First-principles data

dissociation of adsorbed CH3OH into adsorbed CH2OH and H on F-precovered Mo(110) (7.1 F atoms per nm²), 1.12 nm² cell / harmonic transition-state theory on r2SCAN+rVV10//rev-vdW-DF2 (remark: the same calculation in rev-vdW-DF2 missed its lab check on clean surfaces' barriers; the layer rearranges into a higher form than its reference, and a lower one may exist; the barrier may be too high, as the path starts above the reactants' lowest state) / log₁₀(k_−1/s⁻¹), reverse step, per site with θ = 1 for each reacting adsorbate, T = 300 °C: 3.8